crystal  space group  system  functional  remark  result
L21 InCu2Er(110) slab  -  d_slab = 9.2 Å  DFT-PBEsol  -  vacuum work function 3.31 eV
Al3Hf12Mg  P4/mmm  neutral interstitial hafnium (Hf(i)), 32-atom simulation cell  DFT-r2SCAN  -  density of states within about 0.4 eV of the Fermi energy 0.834 states/eV per atom
GaCu2NiSc4  R-3m  -  DFT-HSE06  -  density of states within about 0.4 eV of the Fermi energy 0.524 states/eV per atom
Sc4PSe2S  P2/m  substitutional tellurium on the sulfur site (TeS), 1 out of 4  r2SCAN+SOC  doubtful: it includes the strain energy of another functional's geometry  ΔE_sub 2.24 eV
Pd2NiAu3Sn6  C2/m  -  OFR2  -  density of states within about 0.4 eV of the Fermi energy 0.402 states/eV per atom
FeBi2  I4/mcm  -  DFT-PBEsol  without LO-TO splitting  maximum zone-center phonon frequency (no LO-TO splitting) 127 cm^-1
Ti3TaC4  Cmmm  neutral carbon vacancy (VC) (next to 1 Ta and 5 Ti), 48-atom simulation cell  DFT-PBEsol  -  density of states within about 0.4 eV of the Fermi energy 0.241 states/eV per atom
Cr3KO8  P-1  neutral chromium vacancy (VCr) (6-fold site), relative to the pure elements, supercell of 36 atoms  DFT-PBEsol  doubtful: it relaxed to a cell whose proportions differ from the given one's by over 8%  defect formation energy 6.66 eV
Y2Mg3Si3N8  Pm  neutral interstitial yttrium (Y(i)), relative to the pure elements, supercell of 32 atoms  r2SCAN+D3(BJ)  doubtful: it includes the strain energy of another functional's geometry  defect formation energy 2.33 eV
GaYSr  P4/nmm  neutral yttrium on the strontium site (YSr), 24-atom simulation cell  DFT-r2SCAN  -  density of states within about 0.4 eV of the Fermi energy 0.523 states/eV per atom
bcc chromium  -  cobalt substitutional (CoCr), 3.12% Co doping  DFT-PBEsol  -  cell length a 2.816 angstrom; mean distance between the dopant and its 8 nearest neighbours 2.458 angstrom; change in average atomic volume 0.105 %
AuAg3S2(010) slab  Ibam  d_slab = 19.0 Å  HSE12+SOC  -  VBM depth below vacuum 5.28 eV